lead(IV) fluoride (space group #141) / optB86b-vdW / crystal density: 6.96 g/cc / energy relative to competing phases: -164 meV/atom; vs experimental value: PbF4 (tetragonal, I4/mmm): density 6.7 g/cm³ (298 K)
PdAuZnGa (space group #129) / DFT-r2SCAN / crystal density: 12.01 g/cc / E_coh: 3.30 eV per atom / N(E_F): 0.282 per eV per atom